wurtzite AlN co-doped with Ga (8.33% of cation sites) and Lu (8.33% of cation sites), cell and ions relaxed to zero stress, single Al₄₀Ga₄Lu₄N₄₈ SQS cell; r2SCAN+rVV10; u_avg (wurtzite internal parameter): 0.3826